DFT (PBEsol) predicts that ordered Zr<sub>0.125</sub>Hf<sub>0.875</sub>Si in No. 47 (at 16 GPa) has an average DOS within approximately ±0.4 eV of the Fermi level of 0.407 states/eV per atom. optB88-vdW gives AlB<sub>2</sub>As<sub>3</sub> in No. 187 an average DOS within approximately ±0.4 eV of the Fermi level of 0.285 states/eV per atom. DFT (PBE) gives magnesium manganese zinc oxide (Mg<sub>3</sub>MnZn<sub>2</sub>O<sub>6</sub>) in No. 156 (P3m1 order with 25% unlike pairs) (remark: not the ground state) an average DOS within approximately ±0.4 eV of the Fermi level of 0.042 states/eV per atom, a spin polarization near the Fermi level of 63.32 % and a largest local magnetic moment (spin contribution) of 4.322 Bohr magnetons. DFT (r2SCAN) gives hafnium zirconium molybdenum nitride (HfZr<sub>3</sub>Mo<sub>2</sub>N<sub>6</sub>) in No. 164 an average DOS within approximately ±0.4 eV of the Fermi level of 0.397 states/eV per atom. DFT (r2SCAN) predicts that lithium niobium copper oxide (Li<sub>4</sub>NbCu<sub>3</sub>O<sub>8</sub>) in No. 12 has an average DOS within approximately ±0.4 eV of the Fermi level of 0.191 states/eV per atom, a spin polarization near the Fermi level of -3.15 % and a largest local magnetic moment (spin contribution) of 0.873 Bohr magnetons. PBE+D3(BJ) predicts that GeSn<sub>2</sub>Cu<sub>3</sub>O<sub>6</sub> in No. 25 (at 6 GPa) (remark: doubtful) has an average DOS within approximately ±0.4 eV of the Fermi level of 0.503 states/eV per atom and a largest local magnetic moment (spin contribution) of 0.391 Bohr magnetons. r²SCAN+D3(BJ)-ATM gives Nb<sub>4</sub>CN<sub>3</sub> in No. 164 an average DOS within approximately ±0.4 eV of the Fermi level of 0.377 states/eV per atom and an energy relative to the ordered P-6m2 structure of -65.40 meV/atom. DFT (PBEsol) gives tungsten rhenium tin telluride (WRe<sub>2</sub>SnTe<sub>8</sub>) in No. 6 (at 4 GPa) an average DOS within approximately ±0.4 eV of the Fermi level of 0.602 states/eV per atom. rev-vdW-DF2 gives hafnium zirconium vanadium telluride (HfZr<sub>2</sub>VTe<sub>8</sub>) in No. 156 an average DOS within approximately ±0.4 eV of the Fermi level of 0.477 states/eV per atom, a spin polarization near the Fermi level of 35.63 % and a largest local magnetic moment (spin contribution) of 1.458 Bohr magnetons. DFT (PBEsol) gives NbRu3O8 in R-3 an average DOS within approximately ±0.4 eV of the Fermi level of 0.679 states/eV per atom. DFT (PBEsol) predicts that hafnium tungsten vanadium oxide (HfW<sub>2</sub>VO<sub>8</sub>) in No. 115 (on the lattice of HfTi2VO8) has an average DOS within approximately ±0.4 eV of the Fermi level of 0.420 states/eV per atom, a spin polarization near the Fermi level of 8.75 % and a largest local magnetic moment (spin contribution) of 0.197 Bohr magnetons. PW91 predicts that intermetallic Fe<sub>13</sub>Mn<sub>3</sub> in No. 123 has an average DOS within approximately ±0.4 eV of the Fermi level of 1.091 states/eV per atom, a spin polarization near the Fermi level of 42.66 % and a largest local magnetic moment (spin contribution) of 2.339 Bohr magnetons. Measurements on Fe (γ (fcc)) find an ordered moment of 0.7 μB (for Fe, precipitates in fcc copper, 1.5-4.6 K, neutron diffraction). DFT (r2SCAN) gives Fe in No. 139 an average DOS within approximately ±0.4 eV of the Fermi level of 1.102 states/eV per atom and a largest local magnetic moment (spin contribution) of 2.452 Bohr magnetons. DFT (PBEsol) gives W2CrO9 in Cmmm an average DOS within approximately ±0.4 eV of the Fermi level of 0.230 states/eV per atom. DFT (PBE) gives Cd5ZnO6 in P2/m (remark: doubtful) an average DOS within approximately ±0.4 eV of the Fermi level of 0.044 states/eV per atom. MS2 predicts that NaCr2O4 in Imma (remark: not the ground state; doubtful: the average over energy may be far from the value at the Fermi level itself, and can even change the other way) has an average DOS within approximately ±0.4 eV of the Fermi level of 0.524 states/eV per atom.